Simulation summary

crystal & space group & theory & cell volume per atom [Å³ per atom] \\
\hline
SrGa$_{2}$Al$_{2}$ & #139 & r2SCAN & 21.7 \\
Tl$_{2}$AuCl$_{4}$ & #123 & r²SCAN+rVV10 & 30.1 \\
CaLaY2In4 & R-3m & r2SCAN & 28.1 \\
Tl$_{2}$VBr$_{2}$Cl$_{4}$ & #12 & r²SCAN+U+rVV10 & 26.6 \\